Simulation summary

According to HSE06, Rh5Cu2 in Immm, #71 ([001] axis strained uniaxially by -2.4%) has a calculated bandgap energy of 0.00 eV. According to r2SCAN, Ge in P43212 (+3% biaxial strain in the (100) plane) has a calculated bandgap energy of 0.44 eV. According to HSE06+D3, C4H10N4O2 in P-1, #2 has a calculated bandgap energy of 6.37 eV. According to r2SCAN, GaSb5Te9 in P3m1 has a calculated bandgap energy of 0.00 eV.